DFT results

At the LAK on r2SCAN geometries level, interstitial H (charge 0; as H on metal; nearest metals Zn at 1.7 Å, Zn at 1.7 Å, Ga at 3.0 Å, Zn at 3.3 Å and In at 3.4 Å) in amorphous InGaZnO4 of low density (5.53 g/cm³) (remark: not checked against measurements; a learned potential made the glass; the structure isn't a minimum in HSE06; this form is never the stable one in HSE06) shows a standard deviation of the complete electron paramagnetic resonance line shape from hyperfine coupling to indium, gallium and hydrogen nuclei of 11.6 mT, an rms width of the whole ESR spectrum from In, Ga and H hyperfine coupling with the dominant nucleus omitted of 5.0 mT and a spin PR (fraction of the ~170-atom supercell) of 0.059.
According to r2SCAN, an O vacancy (charge +1) in amorphous In-Ga oxide (In:Ga = 1:1) (remark: not checked against measurements; a learned potential made the glass; such forms are almost never the stable ones; some sites may ionize in a larger cell; some sites aren't minima in HSE06) has a mean overall electron spin resonance rms line width due to In, Ga and H hyperfine structure across 26 sites of 224.9 mT, a smallest overall electron spin resonance rms line width due to In, Ga and H hyperfine structure among 26 sites of 48.5 mT, a SD of the complete ESR hyperfine pattern from In, Ga and H (maximum of 26 sites) of 784.3 mT and a 1σ spread among 26 sites in the standard deviation of the whole electron spin resonance pattern due to indium, gallium and hydrogen hyperfine splittings of 197.4 mT.
According to HSE06 on r2SCAN geometries, an O vacancy (charge +1; the missing O was bonded to 1 Ga and 3 Zn; nearest metals Ga at 2.0 Å, Zn at 2.1 Å, Zn at 2.3 Å, Zn at 2.4 Å and Zn at 3.5 Å) in amorphous oxide of Ga and Zn in the atomic ratio 1:2 (remark: not checked against measurements; a learned potential made the glass; this form is never the stable one in HSE06) has a standard deviation of the complete electron paramagnetic resonance line shape from hyperfine coupling to indium, gallium and hydrogen nuclei of 62.1 mT, an rms width of the whole ESR spectrum from In, Ga and H hyperfine coupling with the dominant nucleus omitted of 0.8 mT and a spin PR (fraction of the ~160-atom supercell) of 0.051.
According to r2SCAN, an O vacancy (charge +1; the missing O was bonded to 4 Ga; nearest metals Ga at 1.7 Å, Ga at 2.1 Å, Ga at 2.2 Å, Ga at 2.3 Å and Ga at 3.3 Å) in amorphous form of Ga2O3 (remark: not checked against measurements; a learned potential made the glass; this form is never the stable one in HSE06) has a standard deviation of the complete electron paramagnetic resonance line shape from hyperfine coupling to indium, gallium and hydrogen nuclei of 109.5 mT, an rms width of the whole ESR spectrum from In, Ga and H hyperfine coupling with the dominant nucleus omitted of 8.7 mT and a spin PR (fraction of the ~180-atom supercell) of 0.031.